Calculated properties

Q: What does rev-vdW-DF2 give for PtPd (Pmmn, orthorhombic)?
A: The density of states within about 0.2 eV of the Fermi level is 2.001 states/eV per atom and the mean Fermi velocity is 2.631 10⁵ m/s.

Task: estimate the r2SCAN-L result for NaPSe2 (R3m, rhombohedral).
Answer: calculated band gap 0.5 eV

Task: estimate the OFR2 result for Be2SeTe (I-42d, tetragonal) (+2.25% isotropic strain within the (100) plane).
Answer: energy relative to the unstrained cell 7.014 meV/atom and mean in-plane stress, positive in tension 2.501 GPa

Q: What does CHGNet 0.3.0 (machine-learned potential) give for BeZnSe2 (P-4m2, tetragonal) (+1% uniaxial deformation along [001])?
A: The energy relative to the unstrained cell is 0.309 meV/atom and the uniaxial stress, positive in tension is 0.460 GPa.

Q: What does HISS give for Sc4Ga3N7 (Immm, orthorhombic)?
A: The calculated smallest direct gap is 2.975 eV.

Q: What does rSCAN give for ScAl2CNO (R-3m, rhombohedral)?
A: The calculated smallest direct gap is 0.937 eV.

Task: estimate the PET-OMAD-S+D3(BJ) (machine-learned potential) result for silver tetrachloroaurate (C2/c, monoclinic) (+1% isotropic strain within the (001) plane) (remark: without LO-TO splitting).
Answer: highest zone-center phonon 350 cm⁻¹

Task: estimate the r²SCAN result for BeZn4S5 (I-4m2, tetragonal) (+1.2% isotropic strain within the (001) plane).
Answer: energy relative to the unstrained cell 1.735 meV/atom and mean in-plane stress, positive in tension 1.237 GPa

Task: estimate the r²SCAN result for ZrCuIn2 (P4/mmm) (on the lattice of ZrAgIn2).
Answer: mean distance to the nearest neighbour 3.064 Å and mean distance from the Cu site to its 12 nearest neighbours 3.087 Å

Task: estimate the GGA-PBEsol result for CdHgZn2O4 (R3m, rhombohedral).
Answer: volume 14 Å³ per atom

Task: estimate the HSEsol result for Cu2Sb-type manganese aluminum germanide (P4/nmm, tetragonal) (under an applied pressure of 20 GPa) (remark: without LO-TO splitting).
Answer: highest zone-center phonon 425 cm⁻¹

Task: estimate the rev-vdW-DF2 result for TiSnPtS6 (R3, rhombohedral).
Answer: volume 21 Å³ per atom